Simulation summary

| Compound | Space group | Case | Method | Remark | Result |
|---|---|---|---|---|---|
| Zr6C5 | C2/m, No. 12 | - | GGA-PBEsol | - | shear modulus 148 GPa; Young's modulus 355 GPa |
| NiCu2H | P4/nmm, No. 129 | (001) slab | the study of adsorption in BEEF-vdW (on RPBE's structures) | - | spread of the adsorption energy of OH over BEEF-vdW's ensemble 0.22 eV; spread of the adsorption energy of Cl over BEEF-vdW's ensemble 0.15 eV; spread of the adsorption energy of Cl less that of OH over BEEF-vdW's ensemble 0.14 eV |
| Cu2InGaTe4 | I-4, No. 82 | - | r2SCAN+rVV10 | - | density 6.02 g/cm³; energy above competing phases 4 meV/atom; cohesive energy 3.32 eV/atom |
| La4Ga6O15 | Ima2 | neutral O vacancy | HSE | - | change of the net moment by a vacancy 0.00 μB |
| gadolinium tungstate | Pbcn, No. 60 | neutral O vacancy (V_O) | r²SCAN | - | change of the net moment by a vacancy 0.00 μB |
| La6WO12 | R-3, No. 148 | Mg interstitial (Mg_i) | the study of a defect (r2SCAN, against HSE06's band edges, with one trapped carrier's self-interaction removed) | - | defect's formation energy in mid-gap, under the growth that favours it -0.24 eV; interstitial's formation energy in mid-gap, from its element -2.41 eV |
| Mg6TiO8 | Fm-3m | (100) surface | r²SCAN | - | surface energy 1.06 J/m2 |
| Zr3GeSi | Cmmm, No. 65 | H interstitial (H_i) | r²SCAN | - | binding energy of one added H atom 0.91 eV; volume that one added H atom takes up 1.1 Å³; change of the cell's net moment with one H atom added 0.00 μB |
| PbMg8Cd3S12 | P1 | - | G0W0 with the Bethe-Salpeter equation (from r2SCAN) | - | energy of the lowest direct exciton by G0W0 and the Bethe-Salpeter equation 3.13 eV; calculated binding energy of the exciton that the optical gap counts 0.48 eV |
| OsS2 | Pnnm | (210) surface | r²SCAN | may be polar | surface energy 1.62 J/m2 |
| Hf2NiP | P2_1/m, No. 11 | (012) slab, spin-unpolarized | r²SCAN | - | work function 3.78 eV |
| Cu8RhB8C31N32 | P1, No. 1 | - | r²SCAN | the magnetic order is undecided | largest atomic moment 0.36 μB; magnetisation 0.01 T; lead of parallel spins over the best other order 0.0 meV per magnetic atom |
| BeCdGe2P4 | I-4 | - | r²SCAN | - | shear modulus 51 GPa; Young's modulus 127 GPa |
| In3GaN4 | Cm, No. 8 | - | r²SCAN | - | net magnetic moment 0.00 μB/atom |
| Fe4Co | I4/mmm, No. 139 | (110) slab | r²SCAN | - | work function 4.91 eV |
| LaPd2In2 | P21/m | (111) surface | r²SCAN | - | work function 3.76 eV |
| BeZnSi2As4 | I-4, No. 82 | substitutional Cu impurity at the Be site (Cu_Be) | the study of a defect (r2SCAN, against HSE06's band edges) | - | defect's formation energy in mid-gap, under the growth that favours it -0.03 eV; defect's formation energy in mid-gap on its cheapest site, under the growth that favours it -0.03 eV |
| UCo3Si2 | C2/m, No. 12 | - | GGA-PBEsol | the magnetic order is undecided | net magnetic moment 0.00 μB/atom |
| MgGa2GeN4 | I-42m, No. 121 | - | a calculation of effective masses (r2SCAN on HSE06's structure, without spin-orbit coupling) | - | holes' distance to the next band at their edge 0.06 eV |
| MoSb2O6 | C2/m, No. 12 | - | r2SCAN+rVV10 | - | calculated band gap 1.79 eV |
| Nb4SiTe4 | Pbam | - | r2SCAN+rVV10 | - | formation energy -0.71 eV/atom |
| ScMo | P4/nmm, No. 129 | - | r2SCAN+rVV10 | - | shear modulus 56 GPa; Young's modulus 143 GPa |
| silicon monoselenide | Cmc2_1, No. 36 | - | r2SCAN+D4 | - | barrier to sliding 4.40 meV/Å²; barrier to sliding, at the harder gap if there are two 4.40 meV/Å² |
| wolframite-type InVO4 | P2/c | (111) surface | r²SCAN | - | surface energy 0.84 J/m2 |
| CaCuAs2 | Pnma, No. 62 | - | r²SCAN | - | bulk modulus 62 GPa |
| Ti8C3N2 | C2/m, No. 12 | neutral N vacancy (V_N), N-rich | r²SCAN | - | formation energy 4.75 eV |
| Ba2Ta2O7 | Cmcm, No. 63 | substitutional Ga impurity at the Ta site (Ga_Ta) | the study of a defect (r2SCAN, against HSE06's band edges) | - | defect's formation energy in mid-gap, under the growth that favours it 2.14 eV |
| Ca9Ge5 | P63/m | - | r²SCAN | - | volume 27.6 Å³/atom |
| calcite-type iron borate | R-3c, No. 167 | - | r²SCAN | - | elongation of the equilibrium shape 1; flatness of the equilibrium shape 1.34; share of the equilibrium shape on its main form of face 72 %; mean surface energy of the equilibrium shape 0.88 J/m²; formation energy of a 5 nm particle -2.048 eV per atom; sphericity of the equilibrium shape 0.883 |
| Mg6SiO8 | Fm-3m | - | a fit to the RPA's screening (on r2SCAN's bands) | - | inverse range of the screening 1.47 Å⁻¹ |
| Mn4Fe2Ga3 | I4/mmm | elements: metals | r²SCAN | - | energy of the cheapest swap of two unlike atoms -0.21 eV |
| K3Cu3As2 | R-3m, No. 166 | - | HSE | - | volume 25.4 Å³/atom |